Ta2Se3 [#11] by r²SCAN+rVV10 -> calculated density 9.98 g cm⁻³, formation energy ΔEcp relative to the most competing phases 7 meV per atom, E_coh 5.83 eV per atom, DOS at EF 0.38 per eV per atom; vs measured: density = 10.04 g/cm³ (Mo2S3 type, X-ray density, X-ray diffraction)
Bi3ScO6 [#206] by r2SCAN meta-GGA -> calculated density 8.10 g cm⁻³, formation energy ΔEcp relative to the most competing phases 123 meV per atom, E_coh 4.60 eV per atom
K3Nd(PO4)2 [#11] by r2SCAN meta-GGA -> calculated density 3.74 g cm⁻³, formation energy ΔEcp relative to the most competing phases -46 meV per atom; vs measured: density = 3.75 g/cm³ (monoclinic, from lattice constants)
Sc8MgTi9B36 [#166] by r2SCAN meta-GGA -> calculated density 4.01 g cm⁻³, formation energy ΔEcp relative to the most competing phases 8 meV per atom, E_coh 6.50 eV per atom, DOS at EF 0.27 per eV per atom
Hf3Bi2Sb [#63] by r²SCAN+rVV10 -> calculated density 12.57 g cm⁻³, formation energy ΔEcp relative to the most competing phases -13 meV per atom, E_coh 5.08 eV per atom, DOS at EF 0.45 per eV per atom
Y16AgZn7S32 [#215] by r²SCANh -> calculated density 3.76 g cm⁻³, formation energy ΔEcp relative to the most competing phases 74 meV per atom
Sc2O2(TeO3) [#14] by r2SCAN meta-GGA -> calculated density 4.46 g cm⁻³, formation energy ΔEcp relative to the most competing phases 10 meV per atom, E_coh 5.90 eV per atom
tau-boride Hf2Ni21B6 by r2SCAN meta-GGA -> calculated density 9.58 g cm⁻³, formation energy ΔEcp relative to the most competing phases -13 meV per atom, E_coh 5.45 eV per atom, DOS at EF 0.66 per eV per atom
LiMg2 [#164] by r2SCAN meta-GGA -> calculated density 1.41 g cm⁻³, formation energy ΔEcp relative to the most competing phases 41 meV per atom, E_coh 1.68 eV per atom, DOS at EF 0.39 per eV per atom
Zr3SnN [#221] by r2SCAN meta-GGA -> calculated density 7.33 g cm⁻³, formation energy ΔEcp relative to the most competing phases 207 meV per atom, E_coh 5.96 eV per atom, DOS at EF 1.32 per eV per atom
Ho4Pd3AgAs4 [#6] by r2SCAN meta-GGA -> calculated density 9.96 g cm⁻³, formation energy ΔEcp relative to the most competing phases 105 meV per atom, DOS at EF 0.39 per eV per atom
Y16Co4Al48C [#44], non-spin-polarized by r2SCAN meta-GGA -> calculated density 3.90 g cm⁻³, E_coh 4.30 eV per atom, DOS at EF 0.253 per eV per atom